Holes in ordered Bi₂Se₂.₅S₀.₅ [C2/m, #12] was studied in r2SCAN + spin-orbit coupling (remark: The undoped crystal's own electrons and holes change the coefficient by 10 μV/K or more up to 10²⁰ per cm³ at 300 K, up to 10²¹ at 600 K and up to 10²¹ at 900 K, and the second set's often at heavier doping and lower temperature too. Those values, of which some even have their sign reversed, hang on the overlap, and on giving electrons and holes the same relaxation time. r2SCAN can close a real gap. HSE06 gives these bands a gap of 0.07 eV), where its Seebeck coefficient at 900 K (doping 1e+20 per cm³) equals -45 μV/K.

chalcopyrite CaGeN₂(100)/eulytite-type Bi₄Ge₃O₁₂(110) was studied in r2SCAN+rVV10 with HSE06 band edges (remark: this method missed its lab check), where its conduction offset (film less substrate) equals 2.07 eV.

Within DFT (r2SCAN), Y2NiCu2 [C2/m] is found to have an elastic constant (C46) of -0.1 GPa.

Ag₂MoI₄O₁₄ [C2/c, #15] (structure from r2SCAN relaxation) was studied in G0W0 from r2SCAN, where its theoretical least direct gap equals 4.13 eV.

Within DFT (r2SCAN), MnFeGa₁₂ [Pm, #6] is found to have a states at Fermi level of 0.40 per eV per atom and an unenhanced Sommerfeld coefficient of 13.0 mJ/(mol K²).

Within DFT (r2SCAN), Ni₆RhPt₃ [P2₁/m, #11] is found to have a field gradient's asymmetry (Rh) of 0.21.

Within DFT (r2SCAN), the Mössbauer hyperfine parameters of 193Ir in Zr₆IrC₄ [Cmcm, #63] is found to have a quadrupole splitting (Ir) of -5.17 mm/s, a field gradient Vzz (Ir) of -31.7 ×10²¹ V/m² and a field gradient's asymmetry (Ir) of 0.59.

C₁₈H₉F₄N₃O₄ [P-1, #2] was studied in r2SCAN+rVV10, where its mean Bader charge (H) equals 0.08 e.

Within r2SCAN with HSE06 band edges, interstitial O in BaGeTeO6 [P312] is found to have a transition level above valence band (-1/-2) of 4.93 eV and a transition level below conduction band (-1/-2) of 0.10 eV.

Within DFT (r2SCAN), Zr3Se4 [C2/m] is found to have a states at Fermi level of 0.43 per eV per atom and an unenhanced Sommerfeld coefficient of 7.00 mJ/(mol K²).

ZrTi₂O₆ [Cm, #8] was studied in DFT (r2SCAN), where its electron polaron mass equals 7.1 m_e.

Within DFT (r2SCAN), KTeF₆ [R-3m, #166] is found to have an energy above hull of 91 meV/atom, a cohesive energy of 3.43 eV/atom, a density of 3.65 g/cm³ and a formation energy with spin-orbit coupling of -2.366 eV/atom.

Within DFT (r2SCAN), Ni₂Pt₈Au [C2/m, #12] is found to have a field gradient Vzz (Au) of 2.97 ×10²¹ V/m² and a field gradient's asymmetry (Au) of 0.64.

Cmc21 SrBi2Ta2O9(110) on Fdd2 PdF4(110) was studied in r2SCAN+rVV10, where its interface dipole equals -2.42 eV.

MoS₂Cl₃ [P2₁/c, #14] was studied in r2SCAN+U+rVV10, where its mean Bader basin volume (Mo) equals 11.6 Å³, its mean Bader basin volume (S) equals 21.3 Å³ and its mean Bader basin volume (Cl) equals 27.6 Å³.

Within DFT (r2SCAN), CeNiBeP2 [I-4m2] is found to have a magnetisation of 0.13 T and a spin polarisation at Fermi level of 53 %.

Co2PdGe2 [P4/mbm] was studied in DFT (r2SCAN), where its Curie Weiss temperature equals -40 K, its fastest magnon speed equals 58 km/s and its slowest magnon speed equals 43 km/s.

Within r2SCAN+rVV10 with HSE06 band edges, the orthorhombic Mo₂C(010)/orthorhombic GdAlO₃(110) interface (remark: this method failed a lab check: a barrier's change between two metals on one substrate; 4f levels left out) is found to have an electron barrier of 2.24 eV and a hole barrier of 4.60 eV.

Within r2SCAN with HSE06 band edges, Wᵢ in Sc₂WO₆ [P4₂/mnm, #136] (remark: further charges may be stable) is found to have a zero phonon line (hole capture at charge +4) of 2.20 eV.

Within DFT (r2SCAN), CuAu₄Zn₃ [I4/mmm, #139] is found to have a quadrupole coupling size (Au) of 68.3 MHz and a highest NQR line (Au) of 35.5 MHz.

Sc₂MoO₆ [P4₂/mnm, #136] (calculated at 300 K) was studied in DFT (r2SCAN), where its four phonon percent of heat carrying phonons scattering equals 14 and its tunnelling percent of conductivity equals 18.

AgAlGeS4 [I-4] was studied in DFT (r2SCAN), where its rms displacement at 298 K (S, c) equals 0.120 Å and its rms displacement at 298 K (S, perpendicular to c) equals 0.107 Å.

Zr3NbFe8 [R3m] was studied in r2SCAN + spin-orbit coupling, where its orbital moments (spins along c, Nb) equals -0.011 μB and its orbital moments (spins along a, Nb) equals -0.012 μB.

Within r2SCAN+rVV10, Ba2IrGe [Cm] is found to have an electrons per atom (filled shells, Ba 5p) of 6.0, a band centre from the Fermi level (filled shells, Ba 5p) of -14.01 eV, an electrons per atom (filled shells, Ir 5d) of 8.4, a band centre from the Fermi level (filled shells, Ir 5d) of -2.42 eV, an electrons per atom (filled shells, Ge 4s) of 1.6 and a band centre from the Fermi level (filled shells, Ge 4s) of -8.74 eV.

Within DD-RSH-CAM, Zr-site vanadium in ZrNBr [R-3m, #166] is found to have a transition level above valence band (+1/0) of 1.07 eV and a transition level below conduction band (+1/0) of 1.83 eV.

Ag₉Au₂Sn [P4/mmm, #123] was studied in DFT (r2SCAN), where its field gradient Vzz (Au) equals 1.54 ×10²¹ V/m², its field gradient's asymmetry (Au) equals 0.00, its quadrupole coupling size (Au) equals 20.3 MHz and its highest NQR line (Au) equals 10.2 MHz.

KFePt₃O₈ [Cm, #8] was studied in DFT (r2SCAN), where its mean field temperature equals 191 K, its Curie Weiss temperature equals -211 K, its magnon bandwidth equals 19 meV and its fastest magnon speed equals 8.9 km/s.

P42/mnm MgH2(101) on I41/amd NbBO4(110) was studied in r2SCAN+rVV10 with HSE06 band edges, where its valence offset (film less substrate) equals 0.76 eV and its conduction offset (film less substrate) equals 1.32 eV.

Within hybrid DFT (HSE06), Fe_Ca in orthorhombic Ca₂Sn (Wyck. 4c, x/a = 0.16, y/b = 0.25, z/c = 0.57) is found to have a transition level above valence band (0/-1) of 0.31 eV and a transition level below conduction band (0/-1) of 0.08 eV.

Within DFT (r2SCAN), the Mössbauer hyperfine parameters of 193Ir in Ni₃Ir [Pnma, #62] is found to have a quadrupole splitting (Ir) of -0.35 mm/s, a field gradient Vzz (Ir) of -2.25 ×10²¹ V/m² and a field gradient's asymmetry (Ir) of 0.34.

C₁₀H₆N₂O₄Se₂ [P2₁/c, #14] was studied in r2SCAN+rVV10 shifted to the HSE06 gap, where its direct absorption at 589 nm equals 11 per μm.

Within HSE06 + spin-orbit coupling, holes in Ba₃SiO [Imma, #74] is found to have a highest power factor over relaxation time (300 K) of 7.1 ×10¹⁰ W/(m K² s), a highest power factor over relaxation time (600 K) of 25 ×10¹⁰ W/(m K² s) and a highest power factor over relaxation time (900 K) of 48 ×10¹⁰ W/(m K² s).